Compound & Space group & System & Theory & Remark & Result \\
\hline
ZrTiSe3Te & Pm & two-dimensional crystal, 5-layer & PBE+D3(BJ) & - & computed band gap Eg 0.00 eV \\
RuCuAl4 & I422 & - & PBEsol & - & a-axis lattice constant 5.945 Å; c 5.117 Å \\
TiWSi4 & F222 & neutral silicon monovacancy (next to 5 Si, 3 Ti and 2 W), simulation box of 36 atoms & PBE & - & N(E) within ~0.4 eV of EF 0.343 states/eV per atom \\
ScMnAu4 & C2/m & - & MACE-MPA-0 (machine-learned potential) & - & formation enthalpy -0.45 eV per atom \\
SnO2 & P3121 & (0001) surface, 8.3 Å film & PBEsol & - & mean nearest-neighbor separation 1.951 Å; slab thickness d between the centres of the outermost atoms 6.094 Å; separation of the closest pair of atoms 1.916 Å \\
Ga2CO & P3m1 & (11-20) surface, 10.0 Å film & PBE & doubtful & N(E) within ~0.2 eV of EF 0.091 states/eV per atom \\
LiHf2Rh4In & R-3m & neutral Rh vacancy (next to 4 Hf, 1 In, 3 Li and 6 Rh), 32-atom cell, from the pure elements & PBE & doubtful: it includes the strain energy of another functional's geometry & energy of formation 2.34 eV \\
CoTe2 & Pnnm & (010)-oriented surface, d_slab = 12.4 Å & PBEsol & - & mean nearest-neighbor separation 2.475 Å; slab thickness d between the centres of the outermost atoms 11.20 Å; separation of the closest pair of atoms 2.392 Å \\
MgNSe3 & R-3 & two-dimensional crystal, 1-layer & LDA & doubtful: the gap is so narrow that the bands may be crossed or inverted & computed band gap Eg 0.11 eV \\
HfMoN2 & P-6m2 & neutral N interstitial, 36-atom cell & PBE & - & maximum atomic displacement in the host lattice 0.150 Å \\
Ba3Sr2Ta2Nb2O15 & P3m1 & - & HSE06@PBE & - & computed band gap Eg 4.96 eV \\
Sr2HfZrO6 & P4/mmm & - & PBE+D3(BJ) & - & bulk elastic modulus 161 GPa \\
BiSeCl & Pnma & (010) surface, 4.2 Å film & PBEsol+D3(BJ) & - & electron affinity 3.22 eV \\
TiSi & Cmmm & (010)-oriented surface, d_slab = 8.4 Å & revPBE & doubtful: it includes the strain energy of another functional's geometry & E_surf 1.03 J/m2 \\
Ni5Zn2Al3 & P4/mmm & Fe substituting for Ni (next to 8 Zn), 20% Fe & PBE & - & N(E) within ~0.4 eV of EF 0.555 states/eV per atom; spin polarization P close to the Fermi level -16.27 %; net spin magnetisation per cell 2.229 μ_B; largest local spin magnetic moment μ_spin 2.428 μ_B \\
CuAlH4 & Cmmm & (100) surface, 5.9 Å film & WC & - & IP 4.77 eV \\